Formula; Space group; System; Theory; Remark; ω_max(Γ) [1/cm]
TiCr2; Fd-3m; +2.25% shear strain between [001] and [110]; PET-OMat-S (machine-learned potential); without LO-TO splitting; 414
MgHf2C; R-3m; -; DFT (PBEsol); without LO-TO splitting; 607